First-principles data

Formula	System	Functional	Remark	log10(k/s⁻¹) from the adsorbed state at 400 °C
OH-terminated amorphous SiO₂ (4.1 OH nm⁻²)	reaction O-[C5H13O2Si]* + MoO2Cl2 → O-MoOCl2(O[C5H13O2Si])* at a full inhibitor layer of trimethoxy(propyl)silane (bound by Si(nPr)(OMe)3 + H* → SiC5H13O2* + CH4O; 2.8 per nm²), in-plane cell area 1.45 nm², pressure of the gas 10 Pa	transition-state theory on rev-vdW-DF2//r²SCAN+rVV10	not checked against measurements; one patch of a glass that a learned potential made; the slab has a lower form; with estimated vibrations	2.3